Calculated properties

RPBE//rev-vdW-DF2 gives CCC* dissociation into C2* and C* on Ru(10-15) (remark: not checked against measurements) an energy change of the surface reaction, each species adsorbed on its own of -0.85 eV.

r2SCAN+rVV10//rev-vdW-DF2 predicts that the bond scission of adsorbed CH2CH that gives CH2C* and H* on molybdenum (110) (remark: not checked against measurements) has an energy change of the surface reaction, each species adsorbed on its own of -0.28 eV.